{"compound": "cubic In2O3", "system": "Ti-vacancy pair (TiIn–VIn), In sites with 6 O ligands, mean bond length 2.18 Å, and 6 O ligands, mean bond length 2.19 Å, net spin moment 1 μB when the charge is +1 and 0 μB when it is 0", "method": "DD-r²SCAN", "remark": "one charge is never the lowest (negative U); such barriers missed their lab check, and real ones can be far lower", "classical electron-capture energy barrier from the crossing of the configuration-coordinate curves, initial charge +1 [eV]": 0.02, "electron capture barrier from Marcus theory (initial charge state +1) [eV]": 0.02}
{"compound": "Mn diffusion along the Σ11 (332)[1-10] symmetric tilt grain boundary in fcc Cu", "method": "DFT-r2SCAN", "remark": "this method missed its lab check", "migration energy of the substitutional manganese–copper vacancy complex along [1-10] [eV]": 0.92, "migration energy of the substitutional manganese–copper vacancy complex along [11-3] [eV]": 1.57, "Em(Mn_i) along [1-10], interstitial or interstitialcy [eV]": 1.02}
{"compound": "Si2CN4", "space_group": "Aea2, no. 41", "system": "Cu incorporated on the C sublattice (CuC)", "method": "DD-RSH-CAM", "remark": "the carriers may be the host's own; a charge may not be stable; this method missed its lab check", "lowest charge state that is stable [e]": -3}
{"compound": "interstitial H in amorphous In-Ga oxide (In:Ga = 1:1)", "system": "180-atom sample no. 8", "method": "HISS + transition-state theory with r²SCAN prefactors", "remark": "a learned potential made the glass; the activation energy is too high, to judge by measurements", "log10 of the diffusion pre-exponential factor D0 in cm²/s, charge state +1, 100 to 400 °C": -0.6}
{"compound": "rutile (TiO2)", "system": "Ga-vacancy pair (GaTi–VO), charge +1, atom: Ti with 5 O at 1.78 to 1.93 Å, 2.3 Å from the defect", "method": "r²SCAN ΔSCF", "remark": "such values missed their lab check, which had only other elements", "ΔBE(Ti 2p) vs. defect-free bulk [eV]": -0.31, "initial-state contribution to the Ti 2p core-level shift relative to the perfect crystal [eV]": -0.47, "ΔEB(Ti 2p) due to final-state effects (vs. the pristine host) [eV]": 0.16}
{"compound": "HfZrO4", "space_group": "Pc, no. 7", "system": "C-Y pair (CO–YZr), polar orthorhombic phase, Hf and Zr in alternate (001) planes, charge +1, on the O site with 2 Zr at 2.04 to 2.16 Å and 1 Hf at 2.13 Å, atom: C with 2 O at 1.49 to 1.50 Å, 2 Hf at 2.11 to 2.33 Å and 1 Y at 2.60 Å, part of the defect", "method": "PBEsol ΔSCF on r²SCAN geometries", "remark": "such values missed their lab check", "C 1s core-level binding energy shift relative to substitutional C on the O site in charge state -2 [eV]": 4.99}
{"compound": "freestanding AlN thin film with (0001) orientation and 7 cation layers derived from the wurtzite structure (P63mc)", "system": "2×2 cell of 33 Å², terminated by 3 OH⁻ (positive face) and 3 H⁺ (negative face), with 1 Al replaced by Ga in the middle layers", "method": "r²SCAN on r²SCAN+rVV10 geometries", "remark": "not checked against measurements", "solution energy (taking up wurtzite GaN and giving off wurtzite AlN) [eV per Ga]": 0.030}
{"compound": "sphalerite-type ZnS(110) with a 2:1 mix of molecular and dissociated (SH + H) H2S, totaling one molecule per surface Zn", "system": "band of the bend of SH bonded to Hf and Zn (the 2nd highest in wavenumber of 4 such; one mode per cell) at the reacting site after the step S-H* + HfCl4 → S-HfCl3* + HCl, in-plane cell area of 1.2 nm²", "method": "DFT-PBEsol", "remark": "the product may have lower forms", "harmonic wavenumber [1/cm]": 586}